First-principles data

Formula, Space group, System, Functional, Remark, Work function Φ [eV]
Zr₃Pt₂AuAl₃(101̄0) surface, P6̄2m, 11.8 Å thick film, HSE12s, -, 3.64
Ti₃WAl₂C₂(112̄0) surface, P3m1, 4.5 Å thick film, hybrid DFT (HSE06), -, 3.79
ZrPdGe, Pnma, "(001) surface, 15.4 Å film", DFT (r2SCAN), -, 3.55
LaYNiCu(010) surface, Amm2, 7.5 Å thick film, TASK, -, 2.51
In₄HgTe₃(010) surface, P2/c, 8.7 Å thick film, DFT-PBEsol, -, 4.60
ScS, P63/mmc, "(10-10) surface, 9.2 Å film", DFT-PBEsol, -, 3.67
HfTi2MoN4, P-3m1, "(11-20) surface, 4.4 Å film", optB88-vdW, -, 3.78
Co₂Pd₆Ni(010) surface, Fmmm, 11.1 Å thick film, DFT (r2SCAN), -, 4.80
Pd₆Sn₂Si(101̄0) surface, P6̄2m, 18.0 Å thick film, DFT (r2SCAN), -, 4.58
LiCo6Ge6, P6/mmm, "(10-11) surface, 11.2 Å film", hybrid DFT (HSE06), -, 4.93
Co4PdNi, Amm2, "(010) surface, 7.6 Å film", DFT-PBEsol, -, 4.58
CaMg₅La₂(100) surface, I4/mmm, 7.4 Å thick film, DFT-PBEsol, -, 3.25
Hf2In5, P4/mbm, "(100) surface, 5.1 Å film", DFT-PBEsol, -, 4.24
Sr₂CuGe₂(010) surface, C2/m, 8.7 Å thick film, vdW-DF3-opt2, -, 3.12
Sn₃Te(110) surface, P4/mmm, 6.1 Å thick film, r2SCAN+SOC, -, 4.52
Ti₃Pd₄(101) surface, I4/mmm, 9.6 Å thick film, hybrid DFT (HSE06), -, 4.04
V₃Mo(001) surface, Cmcm, 6.4 Å thick film, DFT (LDA), -, 5.23
FePt₂Ni, -, "slab model of the (100) surface, thickness ~9 Å, Ru replacing the outermost Fe atoms", rev-vdW-DF2, -, 5.49
GaGe₂Sb(110) surface, I4̄2d, 4.2 Å thick film, DFT-PBEsol, -, 4.62
Y₂PtSi(010) surface, Amm2, 9.9 Å thick film, DFT-PBEsol, -, 3.63
Mn₄Fe₂PtNi₃(110) surface, P4mm, 4.0 Å thick film, HISS, -, 3.84
In₂TeS, -, "F incorporated on the S sublattice in a sheet, substitution level 1/9", DFT (r2SCAN), doubtful, 4.57
LaC₈(101̄1) surface, P6/mmm, 12.7 Å thick film, HISS+SOC, -, 1.77
CoPt₅Ni₄(110) surface, P4/mmm, 5.7 Å thick film, AM05, -, 5.01
Ir₂PdGa₃(110) surface, P4/mmm, 8.2 Å thick film, DFT-PBEsol, -, 4.98
MnBiS2Cl, Pnma, "(010) surface, 5.7 Å film", DFT-PBEsol, not the ground state, 4.49
BaSr₃Zn₂(110) surface, C2/m, 12.8 Å thick film, r2SCAN+D3(BJ)-ATM, -, 2.55
Ca₂Cu₂Ga(010) surface, C2/c, 5.6 Å thick film, HSEsol, -, 2.93
La2PdAgGe2, P-6m2, "(11-20) surface, 6.6 Å film", DFT-PBEsol, -, 3.81
FeGaGe, Fddd, "(010) surface, 4.3 Å film", DFT (r2SCAN), -, 4.24
trinickel boride(100) surface, I4̄, 8.3 Å thick film, r2SCAN+rVV10, -, 4.92
Hf₂ZnIn(110) surface, P4/mmm, 4.3 Å thick film, hybrid DFT (HSE06), -, 3.70